{"compound": "Ta2In3", "space_group": "No. 83", "method": "BLYP", "electronic DOS in a window of about ±0.2 eV centered on the Fermi energy [states/eV per atom]": 0.614}
{"compound": "Pt6TiSi2", "space_group": "No. 174", "system": "-3% biaxial strain in the (0001) plane, other dimensions held", "method": "DFT-r2SCAN", "electronic DOS in a window of about ±0.2 eV centered on the Fermi energy [states/eV per atom]": 0.197, "strain energy E_s [meV per atom]": 47.63, "average in-plane stress (tensile positive) [GPa]": -18.30}
{"compound": "SnPbGe2", "space_group": "No. 115", "method": "revPBE", "remark": "doubtful", "electronic DOS in a window of about ±0.2 eV centered on the Fermi energy [states/eV per atom]": 0.094}
{"compound": "WMo2", "space_group": "No. 164", "system": "+3.6% biaxial strain in the (0001) plane", "method": "DFT-PBEsol", "electronic DOS in a window of about ±0.2 eV centered on the Fermi energy [states/eV per atom]": 0.591, "Fermi velocity averaged over the Fermi surface [10⁵ m/s]": 6.954, "strain energy E_s [meV per atom]": 54.14, "average in-plane stress (tensile positive) [GPa]": 15.44}